Na2Cu2ThSe4 (space group C2/m) was studied in DFT-HSE06, where its theoretical direct band gap equals 1.50 eV, its bandgap calculated with spin–orbit coupling (SOC) equals 1.49 eV and its theoretical direct band gap with SOC equals 1.49 eV.
Within r2SCAN+rVV10, C9H7N3O (space group C2/c) is found to have a theoretical direct band gap of 2.71 eV.